Computed values

When the point defect Zr_V (next to 8 V) in V7Co [Im-3m] (1 of 28 replaced) is calculated with BEEF-vdW (remark: doubtful: it includes the strain energy of another functional's geometry), the substitution energy is 1.31 eV.
We ran r2SCAN on a (11-20)-oriented surface of InSnBr3 [R-3] (thickness t = 7.8 Å) and found that its E_vac − E_VBM is 5.55 eV.
When ScIrCoB2 [I-4m2] is calculated with PBEsol, the density of states within about 0.4 eV of the Fermi energy is 0.499 states/eV per atom.
When the point defect Zn_Tl (4-fold site) in tetragonal thallium monosulfide [I4/mcm] (1 of 16 replaced) is calculated with r2SCAN, the substitution energy is -0.46 eV.
We ran MACE-MPA-0 (machine-learned potential) on Zr6RuIn [R-3] (remark: without LO-TO splitting) and found that its highest phonon wavenumber at q = 0 (without LO–TO splitting) is 154 cm-1.
We ran r2SCAN on the point defect Vac_Ni⁰ (5-fold site) in Y2MnNi3Ga4 [P-4m2] (periodic cell with 30 atoms) and found that its density of states within about 0.4 eV of the Fermi energy is 0.617 states/eV per atom, its spin polarisation of the electronic states near the Fermi level is -1.72 %, its total spin magnetic moment of the cell is 10.45 μB and its largest local spin magnetic moment μ_spin is 3.761 μB.
We ran r²SCAN+D3(BJ) on the point defect C_N (3-fold site) in Hf3N2O3 [Cmc2_1] (1 of 8 replaced) and found that its total spin magnetic moment of the cell is 1 μB and its largest local spin magnetic moment μ_spin is 0.488 μB.
We ran HSE06 on a (001)-oriented surface of Zr3Zn2O [P4_132] (thickness t = 7.2 Å) (remark: doubtful: it includes the strain energy of another functional's geometry) and found that its surface energy per unit area is 1.76 J/m2.
We ran PBEsol on a (010)-oriented surface of Li2TiO3 (lithium metatitanate) [C2/c] (thickness t = 4.3 Å) and found that its surface energy per unit area is 2.33 J/m2.
We ran HISS on YScCu2 [P4/mmm] and found that its calculated bandgap energy is 0.00 eV.
We ran PBEsol on In3Ga2AlAs6 [Pm] and found that its lattice parameter a is 7.203 Å, its unit-cell edge length b is 4.149 Å and its unit-cell edge length c is 10.20 Å.
When the point defect Vac_Ru⁰ in Nb2RuPd5 [Pbam] (periodic cell with 32 atoms) is calculated with HSE06, the density of states within about 0.4 eV of the Fermi energy is 0.531 states/eV per atom.
We ran SOGGA on a neutral C interstitial in CaCu7O12 [Im-3] (40-atom cell, from the pure elements) (remark: doubtful: it includes the strain energy of another functional's geometry) and found that its defect formation enthalpy ΔH_f is -1.05 eV.
We ran PBEsol on a (010)-oriented surface of WSi2C3 [Imm2] (thickness t = 19.1 Å) and found that its density of states within about 0.2 eV of the Fermi energy is 0.351 states/eV per atom.
We ran r²SCAN+SOC on the (010) surface of Ti5Sb [Cmmm] (13.0 Å film) and found that its work function is 4.42 eV.
When Li2MgTiO4 [I-4m2] is calculated with B3LYP, the calculated largest E_g near the Fermi energy is 3.733 eV and the calculated energy separation between the highest filled and lowest empty states is 3.733 eV.
When a neutral C vacancy in Zr2TaC2 [C2/c] (30-atom cell) is calculated with HSE06, the density of states within about 0.4 eV of the Fermi energy is 0.328 states/eV per atom.
We ran r2SCAN on PtAuPdCu3 [I4/mmm] and found that its density of states within about 0.4 eV of the Fermi energy is 0.424 states/eV per atom and its mixing energy relative to Pt2PdCu3 and Au2PdCu3 in the P4/mmm structure is -10.38 meV/atom.
We ran TASK on the point defect In_Cu (site 1 of 2) in Cu2ZnSnO4 [Pmm2] (1 of 8 replaced) and found that its spin polarisation of the electronic states near the Fermi level is -22.00 %, its total spin magnetic moment of the cell is 2.292 μB and its largest local spin magnetic moment μ_spin is 0.567 μB.
When Sc2Te3 [R-3] is calculated with MACE-MPA-0 (machine-learned potential), the K_0 is 35 GPa.
When the point defect Vac_Ge⁰ (site 6 of 6) in Sn3Ge7Si2 [C2] (periodic cell with 36 atoms) is calculated with HSE06, the density of states within about 0.4 eV of the Fermi energy is 0.148 states/eV per atom.
We ran LDA on Nb3Ir5 [Amm2] (remark: doubtful: it includes the strain energy of another functional's geometry) and found that its heat of formation is -0.55 eV atom⁻¹.
When a (110)-oriented slab of TiTa2Ru4Al (approximately 9 Å thick, with Ag on the outermost Al sites) is calculated with LDA, the work function is 4.73 eV.
We ran TM on a (11-20)-oriented surface of HgSbAs [R3m] (thickness t = 7.8 Å) and found that its E_vac − E_VBM is 4.84 eV.